formula & symmetry & functional & bulk modulus [GPa] & expt. \\
\hline
HfB2 & P6/mmm & r2SCAN & 258 & bulk modulus = 222 GPa \\
MoSi$_2$ & I4/mmm, tetragonal & r2SCAN & 219 & bulk modulus = 191.8 GPa (tetragonal, sample density 5.991 g/cm3, about 96% dense) \\